Calculated properties

compound  symmetry  case  method  E_surf [J/m^2]
BaGe4O9  P321  (02-21) surface  r²SCAN  1.1